Computed values

Calculations on an F atom (in ClF; bonded to Cl) of reacted ClF3 (split into ClF2 (on O and Zn) and F (on Zn)) on wurtzite ZnO(101̄0) fluorinated to 11.9 F/nm² (adsorbate coverage of 0.75 per nm²) with r2SCAN on r2SCAN+rVV10 geometries (remark: the surface is metastable, as it has a lower form; other products may be lower; less sure, as electrons probably drifted into a level that the hole pulls down) yield a Bader charge of F (with the core hole, counting its charge) of 0.10 e and an adsorbate's gain of Bader electrons with the core hole (which overstates the charge transfer) of 0.46.